Calculated properties

HSE06 on r2SCAN geometries predicts that an O atom (bonded to 4 Zn; 3.06 Å from the defect) at an O vacancy holding one H (charge +1; as H on metal; the missing O was bonded to 1 In and 3 Zn; nearest metals Zn at 1.9 Å, Zn at 1.9 Å, In at 2.4 Å, Zn at 2.8 Å and In at 3.0 Å) in amorphous In-Zn oxide (In:Zn = 1:2) (remark: such values missed their lab check; a learned potential made the glass; includes a lasting rearrangement of the glass) has a quadrupole coupling C_Q of ¹⁷O of 1.76 MHz.
LAK on r2SCAN geometries gives an O atom (bonded to 4 Zn; 3.44 Å from the defect) at an O vacancy (charge 0; the missing O was bonded to 1 Ga and 3 Zn; nearest metals Zn at 1.4 Å, Ga at 1.6 Å, Zn at 2.4 Å, Zn at 2.6 Å and Zn at 3.3 Å) in amorphous In-Ga-Zn oxide (In:Ga:Zn = 1:3:6) (remark: such values missed their lab check; a learned potential made the glass; includes a lasting rearrangement of the glass) a quadrupole coupling C_Q of ¹⁷O of -1.72 MHz.
HSE06 on r2SCAN geometries predicts that an O atom (bonded to 1 Ga and 3 Zn at 1.87 to 2.27 Å) in gallium zinc oxide (amorphous, 1 Ga per 5 Zn) (defect-free, quenched sample 5) (remark: such values missed their lab check; a learned potential made the glass) has a quadrupole coupling C_Q of ¹⁷O of -3.45 MHz.
LAK on r2SCAN geometries predicts that an O atom (bonded to 3 Ga; 2.79 Å from the defect) at an O vacancy holding two H (charge +2; as one H on metal and a hydroxyl; the missing O was bonded to 3 Ga; nearest metals Ga at 1.8 Å, Ga at 2.0 Å, Ga at 2.2 Å, Ga at 3.1 Å and Zn at 3.6 Å) in gallium zinc oxide (amorphous, 5 Ga per 1 Zn) (remark: such values missed their lab check; a learned potential made the glass) has a quadrupole coupling C_Q of ¹⁷O of 3.98 MHz.
HSE06 on r2SCAN geometries gives an O atom (bonded to 3 Ga at 1.85 to 1.94 Å) (the higher in coupling of 2 such) in indium gallium oxide (amorphous, 1 In per 5 Ga) (defect-free, quenched sample 5) (remark: such values missed their lab check; a learned potential made the glass) a quadrupole coupling C_Q of ¹⁷O of 6.68 MHz.
HSE06 on r2SCAN geometries predicts that an O atom (bonded to 1 In and 3 Zn; 2.93 Å from the defect) at an O vacancy holding two H (charge 0; as two H on metals; the missing O was bonded to 2 In and 2 Zn; nearest metals Zn at 2.1 Å, Zn at 2.1 Å, In at 2.2 Å, In at 2.8 Å and Zn at 3.2 Å) in indium zinc oxide (amorphous, 1 In per 5 Zn) (remark: such values missed their lab check; a learned potential made the glass) has a quadrupole coupling C_Q of ¹⁷O of -3.48 MHz.
r2SCAN predicts that an O atom (bonded to 3 Ga; 3.86 Å from the defect) at interstitial H (charge +1; as a hydroxyl; nearest metals Ga at 2.4 Å, Ga at 2.7 Å, Ga at 3.1 Å, Ga at 3.3 Å and Ga at 3.3 Å) in Ga2O3 (amorphous) (remark: such values missed their lab check; a learned potential made the glass) has a quadrupole coupling C_Q of ¹⁷O of 5.89 MHz and a field-gradient asymmetry η of 0.60.
HSE06 on r2SCAN geometries gives an O atom (bonded to 4 In; 2.69 Å from the defect) at an O vacancy holding one H (charge +1; as H on metal; the missing O was bonded to 4 In; nearest metals In at 2.1 Å, In at 2.2 Å, In at 2.2 Å, In at 2.4 Å and In at 3.8 Å) in indium zinc oxide (amorphous, 5 In per 1 Zn) (remark: such values missed their lab check; a learned potential made the glass; includes a lasting rearrangement of the glass) a quadrupole coupling C_Q of ¹⁷O of -2.56 MHz.